Crystal, Symmetry, Case, Theory, Remark, Result
CuNaCO₃, P2₁/m, "gap: HSE06, wavelength: 589, thickness: 500", "r2SCAN with independent particles and HSE06's gap, where absorption reaches 1 per μm", 0.53 eV above the gap, photon energy at which absorption reaches 1 per μm 3.64 eV
NaInGe2O6, C2/c, -, r²SCAN, -, density 5.01 g/cm³; energy above competing phases -18 meV/atom; cohesive energy 4.74 eV/atom
Ag₂Ba₃Te₆, Imm2, -, r2SCAN+rVV10, -, theoretical Kane energy of the transition across the least direct gap 0.00 eV
ScYSe₂, P6₃/mmc, -, r²SCAN, -, share of sunlight that a flat surface absorbs 66 %; plasmonic quality −ε1/ε2 at 633 nm 0.00; reflectance at 633 nm 25 %; share of daylight that a film 10 nm thick passes 59 %
BeYCsTe₃, Cmcm, -, r²SCAN, -, volume 35.8 Å³/atom
PbTeO₃, R3m, -, HSE, -, formation energy -1.01 eV/atom
SbSeBr, Pnma, -, "a calculation of effective masses (r2SCAN on HSE06's structure, without spin-orbit coupling)", -, mean hole mass 2.80 mₑ; density-of-states mass of the electrons 1.35 mₑ; electron mass in the lightest direction 0.24 mₑ; electron mass in the heaviest direction 1.03 mₑ; electrons' distance to the next band at their edge 0.09 eV; density-of-states mass of the holes 5.12 mₑ
KCa2ScO4, Cmmm, -, r2SCAN+rVV10, -, net magnetic moment 0.00 μB/atom
SnCs₂Cl₄, Aea2, -, DD-r2SCANH with spin-orbit coupling, -, excess of the least direct gap over the band gap by DD-r2SCANH 0.06 eV
Ge2Sb2Se5, P-3m1, -, optB86b-vdW, -, theoretical band gap 0.00 eV
TiLaCsO₄, P4/nmm, -, r²SCAN, -, formation energy -3.16 eV/atom
HC(NH2)2SnBr3, Amm2, -, r2SCAN+rVV10, -, density 3.22 g/cm³; energy above competing phases 75 meV/atom; cohesive energy 3.56 eV/atom